First-principles data

LAK on r2SCAN geometries predicts that a Ga atom (bonded to 4 O; 3.78 Å from the defect) at interstitial H (charge +1; as a hydroxyl; nearest metals In at 2.6 Å, Zn at 2.7 Å, Zn at 2.7 Å, Zn at 2.7 Å and Ga at 3.3 Å) in underdense amorphous InGaZnO4 of density 5.24 g/cm³ (remark: such values missed their lab check; a learned potential made the glass) has a quadrupole coupling C_Q of ⁷¹Ga of 13.7 MHz. r2SCAN-D4//ωB97X-D3(BJ) predicts that the gas-phase dissociative electron attachment e⁻ + SnMeI2 → SnI2 + CH3⁻ (remark: not checked against measurements) has a thermochemical threshold energy at 0 K of 1.16 eV. r2SCAN with HSE06 band edges predicts that a nickel atom occupying a zirconium lattice site in ferroelectric orthorhombic zirconium(IV) oxide (in the growth that favours it most, with chemical potentials relative to the elements of -1.31 eV for Ni and -8.99 eV for Zr) (remark: not checked against measurements) has a formation energy with Fermi level at valence band top (charge +2) of 0.68 eV, a formation energy with Fermi level at valence band top (charge +1) of 1.75 eV, a formation energy with Fermi level at valence band top (charge 0) of 2.82 eV, a formation energy with Fermi level at valence band top (charge -1) of 4.26 eV, a formation energy with Fermi level at valence band top (charge -2) of 6.11 eV and a formation energy with Fermi level at valence band top (charge -3) of 10.99 eV. transition-state theory on r2SCAN+rVV10 predicts that the reaction CF3C2H4SH → C3H4F3S* + H* (by S-H scission, opening one of the surface's Si-N bonds) on amorphous Si3N4 with surface densities of 4.3 NH2 and 4.3 NH per nm² (1.16 nm² cell, gas at 10 Pa) (remark: this method missed its lab check on sticking probabilities; its edge-sharing tetrahedra may be unusually reactive; one patch of a glass that a learned potential made; the slab has a lower form; with estimated vibrations) has a log10 of the prefactor of the reaction from the adsorbed state in s⁻¹ (250 °C) of 11.7 and a log10 of the rate constant of the reaction from the adsorbed state in s⁻¹ (250 °C) of 5.2. RPBE//rev-vdW-DF2 gives hydrogen adatom layer on the silicon-terminated Mo3Si(110) surface (1.35 nm² cell) (remark: not checked against measurements) a mean formation energy per adsorbate (0.7 per nm², against H2(g)) of 0.02 eV, a mean formation energy per adsorbate (14.8 per nm², against H2(g)) of -0.01 eV and a mean formation energy per adsorbate (17.7 per nm², against H2(g)) of -0.02 eV. HSE06 predicts that an O atom (bonded to 2 Si at 1.61 to 1.67 Å with an angle of 139°; 1.6 Å from the defect's centre; at the Si/SiO2 interface at the channel's lower face) at a Si dangling bond (backed by two Si and one O) (charge +1; 0.9 Å into the Si from the Si/SiO2 interface at the channel's lower face) in a stack of Al2O3 on SiO2/Si(001) (remark: one small model of the interface) has an intrinsic-atomic-orbital (IAO) charge of O (ground state) of -0.85 e. r2SCAN (VASP) gives Ge-site Zr substitution at the I3 (T2) fault lying in the (0001) plane of hexagonal germanium in P63/mmc (charge 0, relative to its site in the bulk) (remark: not checked against measurements; a lower structure may be missing) a site energy (1.2 Å from the fault's middle, in hexagonal stacking) of 0.338 eV, a site energy (2.1 Å from the fault's middle, in cubic stacking) of 0.000 eV, a site energy (4.5 Å from the fault's middle, in cubic stacking) of -0.005 eV, a site energy (5.3 Å from the fault's middle, in hexagonal stacking) of 0.326 eV and a site energy (11.1 Å from the fault's middle, in hexagonal stacking) of 0.006 eV. ωB97M-V//PBE0-D3(BJ) gives the gas-phase reaction AlCl2(NHEt) → AlCl2(NH2) + C2H4 (remark: not checked against measurements) an activation enthalpy at 298 K (one step) of 321.6 kJ/mol, a Gibbs energy of activation at 298 K and 1 bar (one step) of 320 kJ/mol, a Gibbs energy of activation at 500 K and 1 bar (one step) of 320 kJ/mol and a Gibbs energy of activation at 700 K and 1 bar (one step) of 319 kJ/mol. PBEsol gives randomly placed interstitial C atoms in Rh in Fm-3m (12.0 per 100 lattice sites) a typical distance from C to the nearest C of 2.92 Å, a typical distance from C to the nearest Rh of 1.95 Å and a typical distance from Rh to the nearest Rh of 2.62 Å. r2SCAN+rVV10 predicts that polar orthorhombic (Pca21) ZrO2 with Sr on 6.25% of the cation sites and compensating vacancies on 3.12% of the O sites ((001) film at 0% biaxial strain, one quasi-random Zr30Sr2O62 cell) has an effective coordination number of Sr of 6.2, a mean bond length of Sr of 2.456 Å, an effective coordination number of Zr of 6.5, a mean bond length of Zr of 2.139 Å, an effective coordination number of O of 3.3 and a mean bond length of O of 2.142 Å. r2SCAN + T-matrix and Boltzmann transport predicts that an indium atom occupying a gallium lattice site in α-gallium sesquioxide (neutral, 1e20 defects/cm³, averaged over directions) (remark: this method missed its lab check) has a lattice thermal conductivity at 300 K (free paths limited by boundaries to 20 nm) of 5.75 W/(m K), a lattice thermal conductivity at 300 K (free paths limited by boundaries to 100 nm) of 8.83 W/(m K) and a lattice thermal conductivity at 300 K (free paths limited by boundaries to 1000 nm) of 13.0 W/(m K). HSE06 (partly with r2SCAN force constants) + T-matrix and Boltzmann transport gives lithium in an interstitial position in magnesium monoxide (charge +1, no free-carrier scattering, 1e20 defects/cm³) (remark: the same calculation in r2SCAN missed its lab check on dopants that give free carriers; the defect's scattering is probably a little low) a mean phonon-defect scattering rate from the force-constant change alone (2 THz) of 3.6 ns⁻¹, a mean phonon-defect scattering rate from the force-constant change alone (3 THz) of 21 ns⁻¹, a mean phonon-defect scattering rate from the force-constant change alone (4 THz) of 62 ns⁻¹, a mean phonon-defect scattering rate from the force-constant change alone (6 THz) of 110 ns⁻¹, a mean phonon-defect scattering rate from the force-constant change alone (8 THz) of 140 ns⁻¹ and a mean phonon-defect scattering rate from the force-constant change alone (12 THz) of 190 ns⁻¹.